DFT results

r2SCAN meta-GGA run on YRh4Ga2Al (space group R-3m), (10-11) surface, ending in half a plane of Y over Rh finished: mean of the two principal surface stresses (tension positive) = 3.7 N/m
r2SCAN meta-GGA run on (100)-oriented In2IrO6 surface (space group P4_2/mnm, #136), outermost layer O, subsurface 2 O, from the bulk band edges finished: electron affinity (EA) = 6.94 eV
r²SCAN with HSE06 band edges run on V2O5 (space group Cc, #9), Vac_O center, 4a site at x = 0.52, y = 0.16, z = 0.02, growth conditions giving the lowest defect formation energy (remark: further charges may be stable) finished: formation energy in the +2 charge state with the Fermi level at the valence band maximum = -4.14 eV, formation energy in the +1 charge state with the Fermi level at the valence band maximum = -1.96 eV
RPA+ on HSE06's orbitals run on GeO2, Li migration by the interstitial mechanism, rutile, charge +1 (remark: In this method r2SCAN's two structures are level within 0.03 eV, so they probably aren't its own minimum and saddle, and its own barrier may be higher; this method missed its lab check) finished: energy barrier to migration along [0 0 1] = 0.01 eV
r2SCAN meta-GGA run on Gd2SiO5 (space group P21/c), neutral O vacancy, site 4e at 0.4 0.73 0.55, O-rich finished: E_form = 5.68 eV
r2SCAN meta-GGA run on (10-11)-oriented kagome CoSn surface, outermost layer a half-occupied layer of Co, subsurface Sn finished: γ_surf = 1.29 J m-2
r2SCAN meta-GGA run on Mo9Se11 (space group P6_3/m, #176), Cu as a dilute alloying solute (remark: it replaces Mo; with a chemical potential of 0.0 eV for the replaced atom) finished: solution energy referenced to the solute's elemental chemical potential = 1.18 eV
r2SCAN meta-GGA run on CrB-type TaB, Zn as a dilute alloying solute (remark: it replaces B; with a chemical potential of -1.6 eV for the replaced atom) finished: solution energy referenced to the solute's elemental chemical potential = 1.43 eV